First-principles data

| Formula | Space group | Case | Method | Result |
|---|---|---|---|---|
| Bi4S3Te3 | P-1, No. 2 | V_Bi (q = 0) defect (site 1 of 2), supercell size: 30 atoms | PBEsol0 | computed ε(lowest unoccupied) − ε(highest occupied) 1.121 eV; total spin moment per cell 1 μ_B; maximum local spin moment 0.323 μ_B |
| GaAlP2 | R3m, No. 160 | Al_P (q = 0) defect (next to 3 Ga and 1 P), supercell size: 28 atoms | r2SCAN meta-GGA | computed ε(lowest unoccupied) − ε(highest occupied) 0.049 eV |
| GeSi11 | P-4m2, No. 115 | B_Si defect (site 4 of 6), doped with 9.09% boron | GFN1-xTB (tight binding) | computed ε(lowest unoccupied) − ε(highest occupied) 0.000 eV |
| SnSiGe2 | Cm, No. 8 | - | DFT (PBEsol) | computed ε(lowest unoccupied) − ε(highest occupied) 0.000 eV |